Q: What does harmonic transition-state theory on r²SCAN+rVV10//rev-vdW-DF2 give for HCOOH* → HCOO* + H* on Mo(110) precovered with 1.7 (CH₃)₃CN/nm² (periodic surface cell of 1.75 square nanometres) (remark: the same calculation in rev-vdW-DF2 missed its lab check on clean surfaces' barriers; any barrier to entering the layer is left out; further bonds break past the saddle)?
A: The log10(sr) at 300 °C, with sr the reactive sticking coefficient without blocking by the layer is 0.0.

Q: What does harmonic transition-state theory on RPBE//rev-vdW-DF2 give for NH₃* → NH₂* + H* on Ru(101̄5) with 1.2 2,4-dimethylpentadienyl ligands per nm² preadsorbed (1.69 nm² cell, dmpd: 2,4-dimethylpentadienyl) (remark: any barrier to entering the layer is left out)?
A: The log10(sr) at 300 °C, with sr the reactive sticking coefficient without blocking by the layer is -5.5.

Q: What does harmonic transition-state theory on optB88-vdW//rev-vdW-DF2 give for the reaction Rh(acac)(cod)* → Rh(cyclo[CH2CH2CHCHCH2CHCHCH])(acac)* + H* on Rh(211) precovered with 7.9 NH per nm² (1.78 nm² cell, acac: acetylacetonate, cod: 1,5-cyclooctadiene) (remark: the same calculation in rev-vdW-DF2 missed its lab check on clean surfaces' barriers; the surface itself rearranges; any barrier to entering the layer is left out; may be too fast, as any rise to the separated fragments isn't counted)?
A: The log10(sr) at 300 °C, with sr the reactive sticking coefficient without blocking by the layer is -3.1.

Q: What does harmonic transition-state theory on RPBE//rev-vdW-DF2 give for the reaction Ir(MeCp)(cod)* → Ir(MeCp)* + cod* on Ir(111) precovered with 1.2 (MeCp) per nm² (1.61 nm² cell, cod: 1,5-cyclooctadiene) (remark: a lower path, on which other bonds change too, may exist; DFT didn't follow the whole path; may be too fast, as any rise to the separated fragments isn't counted)?
A: The log10(sr) at 300 °C, with sr the reactive sticking coefficient without blocking by the layer is -34.1.